Calculated properties

1. bare Mo(110), surface Mo atom (bonded to H and 10 Mo, and to C of the adsorbate; level with the adsorbate-free surface's top heavy atom; one of 2 alike) beside the adsorbed product of the step NMe2* → MeN=CH2* + H* (earlier: NMe2 is adsorbed alone), coverage 0.89 per nm²: r2SCAN+rVV10 (remark: the product may have lower forms) bond length Mo-H 2.04 Å, shortest bond length Mo-Mo 2.65 Å, longest bond length Mo-Mo 3.20 Å, bond length Mo-C (to the adsorbate) 2.30 Å